DFT-HSE06 predicts that B1 Be2 F2 H1 O3 (space group R32) has a calculated direct band gap of 7.98 eV. PBE0 gives SrLa2Ga2O7 (space group I4/mmm) an average volume per atom of 13.5 Å³/atom.